Crystal; Symmetry; Method; Conduction-band effective mass [m_0]
YRbTe2; P63/mmc; r²SCAN; 0.55